r2SCAN gives Zr<sub>9</sub>In<sub>2</sub>Sn (P4/mmm) a per-atom electron population of the occupied Sn(5s) states of 1.3, a normalized first moment of the occupied Sn 5s projected density of states about E<sub>F</sub> of -8.30 eV, a per-atom electron population of the occupied Sn(5p) states of 3.0 and a normalized first moment of the occupied Sn 5p projected density of states about E<sub>F</sub> of -3.12 eV.
r2SCAN predicts that LaPdPt<sub>4</sub> (F-43m) has a La-site V<sub>zz</sub> of 0.00 ×10²¹ V/m² and a Pd-site V<sub>zz</sub> of 0.00 ×10²¹ V/m².
r2SCAN+rVV10 gives ZrPTe (P4/nmm) an imaginary dielectric function ε<sub>2</sub> (interband only) at 3 eV of 17 and an imaginary dielectric function ε<sub>2</sub> (interband only) at 5 eV of 12.
r2SCAN gives Y<sub>8</sub>NiAl<sub>3</sub> (P6<sub>3</sub>mc) an atomic volume of 26.1 Å3/atom.
r2SCAN gives CsZn2In2F7 (cesium zinc indium fluoride) (R32, rhombohedral) a Cs-site V<sub>zz</sub> of 5.67 ×10²¹ V/m², a (V<sub>xx</sub> − V<sub>yy</sub>)/V<sub>zz</sub> at the Cs site of 0.00, an absolute value of the nuclear quadrupole coupling constant of cesium of 0.471 MHz, a highest NQR transition frequency for Cs of 0.101 MHz, a Zn-site V<sub>zz</sub> of 3.83 ×10²¹ V/m² and a (V<sub>xx</sub> − V<sub>yy</sub>)/V<sub>zz</sub> at the Zn site of 0.00.
HSE06 gives Zn<sub>3</sub>Mn<sub>3</sub>(AsO<sub>4</sub>)<sub>4</sub> (P2<sub>1</sub>/c) a theoretical minimum direct band gap of 3.19 eV.
r2SCAN gives MnRhCuZn (I-4m2) a bare intraband plasma frequency ħω_p of 3.35 eV, a minimum unscreened plasma energy over polarizations of 3.18 eV, a lowest bulk plasmon energy of 12.49 eV, a plasmonic quality factor −ε<sub>1</sub>/ε<sub>2</sub> at 633 nm of 0.17, an α<sub>s</sub> (opaque sample) of 38 % and a light transmittance τ<sub>v</sub> of a 10 nm layer of 16 %.
r2SCAN gives Y<sub>3</sub>Ir<sub>2</sub>Ge<sub>4</sub> (C2/m) a reflectivity (450 nm) of 45 %, a reflectivity (550 nm) of 48 %, a reflectivity (633 nm) of 48 % and a reflectivity (650 nm) of 48 %.